Calculated properties

Task: estimate the DFT-r2SCAN result for a silicon dopant on a gallium site paired with a zinc dopant on a gallium site in GaAs (charge 0, Cs symmetry, atom: the defect's Si, with 4 As as neighbours).
Answer: on-site force constant (stiffest axis, with all other atoms held) 12.7 eV/Å², on-site force constant (middle axis, with all other atoms held) 11.9 eV/Å² and on-site force constant (softest axis, with all other atoms held) 11.7 eV/Å²

Q: What does DFT-r2SCAN give for a phosphorus dopant on a carbon site paired with a carbon vacancy defect in 4H-SiC (4H polytype, charge +1, Cs symmetry, atom: the defect's P, with 4 Si as neighbours)?
A: The on-site force constant (stiffest axis, with all other atoms held) is 24.9 eV/Å², the on-site force constant (middle axis, with all other atoms held) is 22.9 eV/Å² and the on-site force constant (softest axis, with all other atoms held) is 20.8 eV/Å².

Task: estimate the DFT-r2SCAN result for Mg on B's site next to interstitial H in BN (F-43m) (charge 0, nearly C3v symmetry, atom: the defect's H, with 1 N as neighbours).
Answer: on-site force constant (stiffest axis, with all other atoms held) 45.7 eV/Å², on-site force constant (middle axis, with all other atoms held) 4.27 eV/Å², on-site force constant (softest axis, with all other atoms held) 4.19 eV/Å² and harmonic zero-point energy with H less that with D 99 meV

Q: What does DFT-r2SCAN give for a lithium dopant on a beryllium site paired with an interstitial hydrogen atom in wurtzite BeO (charge 0, Cs symmetry, atom: the defect's Li, with 1 H, 4 O and 3 Be as neighbours)?
A: The on-site force constant (stiffest axis, with all other atoms held) is 15.5 eV/Å², the on-site force constant (middle axis, with all other atoms held) is 13.6 eV/Å² and the on-site force constant (softest axis, with all other atoms held) is 9.39 eV/Å².

Task: estimate the DFT-r2SCAN result for an interstitial hydrogen atom paired with an interstitial hydrogen atom in ZnTe (charge 0, nearly D2d symmetry, atom: the other of the defect's two H, with 1 H as neighbours).
Answer: on-site force constant (stiffest axis, with all other atoms held) 33.7 eV/Å², on-site force constant (middle axis, with all other atoms held) 0.87 eV/Å², on-site force constant (softest axis, with all other atoms held) 0.48 eV/Å² and harmonic zero-point energy with H less that with D 55 meV

Q: What does DFT-r2SCAN give for an oxygen dopant on a sulfur site paired with a titanium dopant on a molybdenum site in molybdenite (MoS2) (P6_3/mmc, #194) (2H polytype, at the measured lattice, charge 0, Cs symmetry, atom: the defect's O, with 1 Ti and 2 Mo as neighbours)?
A: The on-site force constant (stiffest axis, with all other atoms held) is 16.3 eV/Å², the on-site force constant (middle axis, with all other atoms held) is 12.9 eV/Å² and the on-site force constant (softest axis, with all other atoms held) is 12.3 eV/Å².

Task: estimate the DFT-r2SCAN result for an oxygen dopant on a phosphorus site paired with an interstitial hydrogen atom in GaP (charge +2, Cs symmetry, atom: the defect's H, with 1 O as neighbours).
Answer: on-site force constant (stiffest axis, with all other atoms held) 44.7 eV/Å², on-site force constant (middle axis, with all other atoms held) 3.48 eV/Å², on-site force constant (softest axis, with all other atoms held) 1.15 eV/Å² and harmonic zero-point energy with H less that with D 88 meV

Q: What does DFT-r2SCAN give for a zirconium dopant on an indium site paired with an oxygen interstitial in bixbyite In2O3 (charge -1, C1 symmetry, atom: the defect's O, with 1 Zr, 3 In and 6 O as neighbours)?
A: The on-site force constant (stiffest axis, with all other atoms held) is 21.7 eV/Å², the on-site force constant (middle axis, with all other atoms held) is 15.3 eV/Å² and the on-site force constant (softest axis, with all other atoms held) is 6.19 eV/Å².